First-principles data

substitutional nitrogen impurity (N_O) in low-density (5.53 g cm⁻³) amorphous InGaZnO4, parent site O, CN = 3: Zn (1.96 Å), In (2.05 Å), In (2.07 Å) | HSE06 (relaxed in HSE06) (remark: a learned potential made the glass; not checked against measurements, and a related check on crystals missed; one site in one model; includes a lasting rearrangement of the glass) | effective U of the defect 0.98 eV